DFT (PBEsol) gives a manganese substitutional on rhenium (6-fold site) in hexagonal TmRe2 (No. 194) (1 in 24) a substitution energy of 0.5 eV.

DFT (r2SCAN) predicts that a gallium substitutional on silicon (next to 3 Ge, 3 Mo, 2 Si and 1 Ta) in monoclinic TaMo3Ge4Si4 (No. 6) (6.25% Ga) has a density of states within about 0.4 eV of the Fermi level of 0.242 states/eV per atom.

r²SCAN+D3(BJ)-ATM predicts that the tetragonal rubidium silver bismuth chloride(100) surface (No. 87) (14.6 Å film) has an electron affinity of 3.7 eV.

hybrid DFT (HSE06) predicts that a film with its surfaces parallel to the (110) planes of Cs2Ga2As2O (about 8 Å thick (on the ordered crystal's own axes)) has a calculated band gap of 2.0 eV.

rVV10 gives a nanosheet of rhombohedral tantalum diselenide (No. 166) (1 layer) a density of states within about 0.2 eV of the Fermi level of 0.627 states/eV per atom.

hybrid DFT (HSE06) gives the tetragonal TiCoAl(100) surface (No. 107) (5.6 Å film) a work function of 3.5 eV.

hybrid DFT (HSE06) gives the tetragonal MgLaPt(100) surface (No. 129) (8.4 Å film) (remark: doubtful: it includes the strain energy of another functional's geometry) a surface energy of 0.9 J/m².

DFT (r2SCAN) gives cubic magnesium hexafluorozirconate (No. 225) a lattice constant a of 7.980 Å.

r²SCAN+rVV10 predicts that a nanosheet of trigonal TiSnPtSe6 (No. 149) (2 layers) has an electron affinity of 5.4 eV.

DFT (PBEsol) predicts that trigonal Sr6Pt2Pd (No. 162) has an elastic constant C33 of 45.11 GPa, an elastic constant C44 of 14.70 GPa, a Poisson's ratio (Hill average) of 0.313, a longitudinal speed of sound in a polycrystal of 2.988 km/s, a transverse speed of sound in a polycrystal of 1.559 km/s and an elastic Debye temperature of 156.9 K.

HSE12 predicts that the rhombohedral magnesium hexafluorostannate(11-20) surface (No. 148) (13.3 Å film) (remark: doubtful: it includes the strain energy of another functional's geometry) has a surface energy of 0.7 J/m².

hybrid DFT (HSE06) gives a film with its surfaces parallel to the (110) planes of RhCo (about 9 Å thick ({100} on the underlying cubic axes), with Al for the outermost Co) a calculated band gap of 0.0 eV.

OFR2 gives tetragonal Mg5AgSn4 (No. 123) (remark: doubtful: it includes the strain energy of another functional's geometry) an energy of formation of -0.1 eV per atom.

hybrid DFT (HSE06) predicts that the rhombohedral Ni6Ga8Al(0001) surface (No. 148) (9.7 Å film) (remark: doubtful: it includes the strain energy of another functional's geometry) has a surface energy of 1.6 J/m².

HISS+SOC gives the tetragonal BaBiS2F(100) surface (No. 129) (4.2 Å film) an ionization potential of 6.8 eV.

DFT (PBEsol) gives a neutral germanium-site vacancy in trigonal Y2Zn6Ge3 (No. 157) (33-atom cell, from the pure elements) a defect formation energy of 1.5 eV.

HISS predicts that MgRh4ZnGa2 (P4/mmm) has a density of states within about 0.4 eV of the Fermi level of 0.215 states/eV per atom.

DFT (LDA) predicts that the tetragonal CuBO2(110) surface (No. 122) (9.1 Å film) has an ionization potential of 5.2 eV.

DFT (r2SCAN) gives monoclinic Sr2TeSeV4O16 (No. 12) (remark: doubtful: the cell and its end members may not have kept one structure) an energy of mixing from SrTeV2O8 and SrSeV2O8 in the C2/m structure of 2.689 meV/atom.

rMS-RPBEl gives Ag3AuSn4 (Cmce) a density of states within about 0.4 eV of the Fermi level of 0.349 states/eV per atom.

DFT (r2SCAN) predicts that the (11-20) surface of LaTlSSe (R3m) (8.6 Å film) has an electron affinity of 2.3 eV.

r²SCAN+rVV10 predicts that a palladium substitutional on nickel in orthorhombic CaYNi4Si4 (No. 65) (1 in 12) has a substitution energy of -0.2 eV.

DFT (LDA) predicts that a zinc substitutional on boron in monoclinic Ga2BAs2Sb (No. 8) (1 in 5) (remark: doubtful: it includes the strain energy of another functional's geometry) has a substitution energy of -0.3 eV.

DFT (r2SCAN) gives the orthorhombic CdHg2Se2Te(110) surface (No. 36) (6.6 Å film) a surface energy of 0.2 J/m².

r²SCAN+SOC predicts that monoclinic ScPd6Ga2 (No. 12) has a density of states within about 0.2 eV of the Fermi level of 0.389 states/eV per atom.

DFT (PBEsol) gives trigonal Cs2PbF6 (No. 164) a calculated gap between filled and empty levels of 3.774 eV.

hybrid DFT (HSE06) predicts that the monoclinic AgCdInSe3(010) surface (No. 8) (10.7 Å film) has a mean distance to the nearest neighbour of 2.580 Å, a distance between the film's outermost nuclei of 9.318 Å and a shortest distance between two atoms of 2.507 Å.

hybrid DFT (HSE06) gives cubic NbW2Mo (No. 225) a Poisson's ratio (Hill average) of 0.310.

SG4 predicts that monoclinic Sc3Au2Ga4 (No. 12) has a density of states within about 0.2 eV of the Fermi level of 0.513 states/eV per atom.

PET-MAD-S 1.6 (machine-learned potential) predicts that neutral scandium on the gold site (site 1 of 2) in tetragonal Sc5Au4In (No. 123) (40-atom cell, from the pure elements) has a defect formation energy of 1.8 eV.

hybrid DFT (HSE06) gives the (110) surface of BaIn3Bi2 (C2/m) (10.6 Å film) (remark: doubtful: it includes the strain energy of another functional's geometry) a surface energy of 0.3 J/m².

MS-B86bl gives the (010) surface of HfPd8Al2 (Immm) (10.3 Å film) a work function of 4.4 eV.